Calculated properties

transition state for diffusion of B into the ferromagnetic Ni(100) surface, between the most favorable on-surface site and the most favorable site in the first 2.15 Å below the surface, 1.8 B atoms/nm² | rev-vdW-DF2 | vibrational wavenumber of B in the frozen host (lower of two modes normal to the path): 511 cm-1 | ν⊥(B) (higher of two modes perpendicular to the path, fixed host): 697 cm-1
atomic boron occupying a subsurface interstice of aluminum/cobalt-terminated CoAl(110), most stable subsurface site at depths of 2.15 to 4.3 Å, 1.5 B per nm² | rev-vdW-DF2 (remark: a whole plane shifted sideways, so it may depend on the slab's size) | smallest of the three boron vibration frequencies in the rigid-lattice approximation: 592 cm-1 | median of the three boron vibration frequencies in the rigid-lattice approximation: 614 cm-1 | B vib. freq. (fixed host, max. of 3 modes): 857 cm-1